When SrBi₂PtO₆ (space group R3) is calculated with r²SCAN shifted to the HSE06 gap, the refractive index at 589 nm (across c) is 2.60 and the refractive index at 589 nm (along c) is 2.54.
When AcCuSbH (space group P3m1) is calculated with r²SCAN shifted to the HSE06 gap, the refractive index at 589 nm (across c) is 5.47 and the refractive index at 589 nm (along c) is 6.39.
We ran r²SCAN+U shifted to the HSE06 gap on NaYMnWO₆ (space group P2₁) and found that its refractive index at 589 nm (along c) is 2.14, its refractive index at 589 nm (perpendicular to the bc plane) is 2.21 and its refractive index at 589 nm (along b) is 2.25.
We ran r²SCAN shifted to the HSE06 gap on CaLuAl₃O₇ (space group P2₁) and found that its refractive index at 589 nm (at 4° from a) is 1.74, its refractive index at 589 nm (along b) is 1.74 and its refractive index at 589 nm (nearly perpendicular to the ab plane) is 1.75.
We ran r²SCAN shifted to the HSE06 gap + SOC on Sr₂Zn₂O₂TeSe (space group P3m1) and found that its refractive index at 589 nm (across c) is 2.46 and its refractive index at 589 nm (along c) is 2.23.
We ran r²SCAN+rVV10 shifted to the HSE06 gap on NaYTe₂ (space group R3̄m) and found that its refractive index at 589 nm (across c) is 2.93 and its refractive index at 589 nm (along c) is 2.67.
We ran r²SCAN shifted to the HSE06 gap on weberite cadmium pyroantimonate and found that its refractive index at 589 nm (along a) is 2.03, its refractive index at 589 nm (along b) is 2.02 and its refractive index at 589 nm (along c) is 2.00.
When RbMn2Br6 (space group C2/m) is calculated with r²SCAN+U+rVV10 shifted to the HSE06 gap, the refractive index at 589 nm (at 49° from c) is 1.69, the refractive index at 589 nm (nearly perpendicular to the ac plane) is 1.80 and the refractive index at 589 nm (at 23° from a) is 2.29.
When RbCuPaTe3 (space group Cmcm) is calculated with r²SCAN+rVV10 shifted to the HSE06 gap, the refractive index at 589 nm (along a) is 2.94, the refractive index at 589 nm (along b) is 2.56 and the refractive index at 589 nm (along c) is 2.95.
We ran r²SCAN shifted to the HSE06 gap on indium(II) sulfide (space group Pnnm) and found that its refractive index at 589 nm (along a) is 2.91, its refractive index at 589 nm (along b) is 3.41 and its refractive index at 589 nm (along c) is 2.83.
We ran r²SCAN+rVV10 shifted to the HSE06 gap on C₁₀H₁₂ClN₃O₃S (space group Cc) and found that its refractive index at 589 nm (at 5° from a) is 1.66, its refractive index at 589 nm (along b) is 1.78 and its refractive index at 589 nm (nearly perpendicular to the ab plane) is 1.81.
When BaCrSe2F (space group P21/m) is calculated with r²SCAN shifted to the HSE06 gap, the refractive index at 589 nm (perpendicular to the bc plane) is 2.38, the refractive index at 589 nm (along c) is 3.01 and the refractive index at 589 nm (along b) is 3.42.
We ran r²SCAN shifted to the HSE06 gap on K₃Cm(PO₄)₂ (space group P2₁/m) and found that its refractive index at 589 nm (at 20° from a) is 1.64, its refractive index at 589 nm (along b) is 1.64 and its refractive index at 589 nm (at 20° from c) is 1.65.
We ran r²SCAN shifted to the HSE06 gap on Li₂Cu₂ThSe₄ (space group C2/m) and found that its refractive index at 589 nm (at 18° from a) is 2.77, its refractive index at 589 nm (along b) is 2.90 and its refractive index at 589 nm (at 49° from c) is 3.04.
We ran r²SCAN+rVV10 shifted to the HSE06 gap on C5H7I3N2 (space group P-1) and found that its refractive index at 589 nm (at 44° from b) is 1.90, its refractive index at 589 nm (at 12° from a) is 1.97 and its refractive index at 589 nm (at 10° from c) is 3.70.
We ran r²SCAN shifted to the HSE06 gap on KCoHfSe₃ (space group P2₁/m) and found that its refractive index at 589 nm (at 23° from a) is 2.59, its refractive index at 589 nm (along b) is 3.23 and its refractive index at 589 nm (at 45° from c) is 3.14.
When Ti₂Pd₂GaBi (space group I4̄2d) is calculated with r²SCAN shifted to the HSE06 gap, the refractive index at 589 nm (across c) is 5.01 and the refractive index at 589 nm (along c) is 4.54.
We ran r²SCAN+rVV10 shifted to the HSE06 gap on SrIn2NpBr8 (space group P2/m) and found that its refractive index at 589 nm (at 27° from c) is 1.69, its refractive index at 589 nm (at 23° from a) is 1.80 and its refractive index at 589 nm (along b) is 1.97.
When V4O7 (space group P-1) is calculated with r²SCAN+U shifted to the HSE06 gap, the refractive index at 589 nm (at 7° from c) is 3.06, the refractive index at 589 nm (at 51° from b) is 3.28 and the refractive index at 589 nm (at 46° from a) is 3.94.
When AgPtTeO₆ (space group C2/c) is calculated with r²SCAN shifted to the HSE06 gap, the refractive index at 589 nm (at 26° from c) is 1.34, the refractive index at 589 nm (along b) is 2.23 and the refractive index at 589 nm (at 20° from a) is 1.68.
We ran r²SCAN shifted to the HSE06 gap on Ag₅(AsO₄)Se (space group P4/nmm) and found that its refractive index at 589 nm (across c) is 2.62 and its refractive index at 589 nm (along c) is 2.75.
When RbTb₂Ag₃Te₅ (space group Cmcm) is calculated with r²SCAN+rVV10 shifted to the HSE06 gap, the refractive index at 589 nm (along a) is 3.63, the refractive index at 589 nm (along b) is 3.44 and the refractive index at 589 nm (along c) is 3.72.
We ran r²SCAN+rVV10 shifted to the HSE06 gap on NaTlTcBr₆ (space group P3̄1c) and found that its refractive index at 589 nm (across c) is 2.52 and its refractive index at 589 nm (along c) is 2.58.
We ran r²SCAN+rVV10 shifted to the HSE06 gap on K₂PtCl₃F (space group Amm2) and found that its refractive index at 589 nm (along a) is 1.69, its refractive index at 589 nm (along b) is 1.86 and its refractive index at 589 nm (along c) is 1.77.
When C₆H₆OS₄ (space group Cc) is calculated with r²SCAN+rVV10 shifted to the HSE06 gap, the refractive index at 589 nm (along b) is 1.78, the refractive index at 589 nm (nearly perpendicular to the ab plane) is 2.05 and the refractive index at 589 nm (at 4° from a) is 2.08.
When C₄H₈AgN₃S (space group P2₁/m) is calculated with r²SCAN+rVV10 shifted to the HSE06 gap, the refractive index at 589 nm (at 25° from c) is 1.70, the refractive index at 589 nm (along b) is 1.87 and the refractive index at 589 nm (at 24° from a) is 1.91.
When C₂H₁₀N₁₂O (space group P1̄) is calculated with r²SCAN+rVV10 shifted to the HSE06 gap, the refractive index at 589 nm (at 28° from a) is 1.55, the refractive index at 589 nm (at 26° from b) is 1.88 and the refractive index at 589 nm (at 12° from c) is 1.92.
When EuHo₂S₄ (space group Pnma) is calculated with r²SCAN shifted to the HSE06 gap, the refractive index at 589 nm (along a) is 2.57, the refractive index at 589 nm (along b) is 2.27 and the refractive index at 589 nm (along c) is 2.45.
We ran r²SCAN+rVV10 shifted to the HSE06 gap on Re₂SCl₁₂ (space group P2₁/m) and found that its refractive index at 589 nm (at 41° from a) is 2.19, its refractive index at 589 nm (along b) is 2.20 and its refractive index at 589 nm (at 44° from c) is 2.47.
When NiPdF₆ (space group R3̄) is calculated with r²SCAN+U shifted to the HSE06 gap, the refractive index at 589 nm (across c) is 2.01 and the refractive index at 589 nm (along c) is 2.06.
We ran r²SCAN+rVV10 shifted to the HSE06 gap on CdZn2AsI3 (space group Pm) and found that its refractive index at 589 nm (nearly perpendicular to the bc plane) is 2.52, its refractive index at 589 nm (along b) is 2.56 and its refractive index at 589 nm (at 8° from c) is 2.59.
When SrY₂Te₄ (space group P2/m) is calculated with r²SCAN+rVV10 shifted to the HSE06 gap, the refractive index at 589 nm (nearly perpendicular to the ab plane) is 2.83, the refractive index at 589 nm (along b) is 3.08 and the refractive index at 589 nm (at 7° from a) is 3.19.